{"compound": "atomic O adsorbed on bare C54-TiSi2(001)", "system": "0.64/nm² coverage", "method": "r²SCAN+rVV10", "remark": "the thin slab distorts; the surface is metastable, as it has a lower form", "substrate deformation energy E_def,sub [eV]": 0.25, "interaction energy of the deformed adsorbate and surface [eV]": -7.16, "non-local van der Waals contribution to the adsorption energy [eV]": -0.07, "ΔZPE of adsorption [eV]": 0.08, "highest harmonic ν̃ of the adsorbate [cm⁻¹]": 747}
{"compound": "atomic O adsorbed on bare bixbyite In2O3(111)", "system": "coverage 0.56 per nm²", "method": "r²SCAN+rVV10", "remark": "a bond of the surface opens", "substrate deformation energy E_def,sub [eV]": 1.07, "interaction energy of the deformed adsorbate and surface [eV]": -3.28, "non-local van der Waals contribution to the adsorption energy [eV]": -0.09, "ΔZPE of adsorption [eV]": 0.08, "highest harmonic ν̃ of the adsorbate [cm⁻¹]": 881}
{"compound": "2,4-dimethyl-1,3-pentadiene adsorbed on α-cristobalite SiO2(101) with 4.9 single silanols per nm²", "system": "coverage 0.61 per nm², intact", "method": "r²SCAN+rVV10", "substrate deformation energy E_def,sub [eV]": 0.11, "adsorbate distortion energy [eV]": 0.03, "interaction energy of the deformed adsorbate and surface [eV]": -0.87, "non-local van der Waals contribution to the adsorption energy [eV]": -0.35}
{"compound": "HfI4 adsorbed on the clean RuO2(110) surface", "system": "molecular adsorption, coverage 0.85 nm⁻²", "method": "r²SCAN+rVV10", "remark": "the slab's magnetism is unchecked; the slab's magnetism is probably much exaggerated; at best metastable, as a reacted form is lower in r2SCAN+rVV10", "substrate deformation energy E_def,sub [eV]": 1.04, "adsorbate distortion energy [eV]": 2.75, "interaction energy of the deformed adsorbate and surface [eV]": -7.86, "non-local van der Waals contribution to the adsorption energy [eV]": -0.91, "ΔZPE of adsorption [eV]": 0.01, "highest harmonic ν̃ of the adsorbate [cm⁻¹]": 170}